Q: What does r²SCAN give for Al at the Σ9 (114)[1-10] symmetric tilt grain boundary in fcc Cu (0.92 solute atoms per nm²) (remark: this method missed its lab check; a lower structure may exist)?
A: The segregation energy from its most stable site in bulk Cu (negative if bound) (most stable site) is -0.09 eV.